compound; system; method; remark; activation energy from the adsorbed state [eV]; transition-state energy vs. reactants at infinite separation [eV]; backward barrier from the adsorbed product state [eV]; overall activation barrier including product desorption (maximum energy increase from any state to a subsequent one) [eV]
α-Al2O3(0001) slab with a fluorinated surface holding 10.2 F per nm²; ligand transfer F* + Ga(NMe2)3 → NMe2* + GaF(NMe2)2, which hands NMe2 to a top Al atom (originally bonded to 2 O and 2 F), A = 1.37 nm² per surface cell; HSE06-D3(BJ)//r2SCAN+rVV10; "r2SCAN+rVV10 missed its lab check on barriers; a higher saddle may lie on the way; a lower path may exist; the saddle may be that of another motion; the starting site has a lower form"; 1.59; -0.71; 1.14; 2.29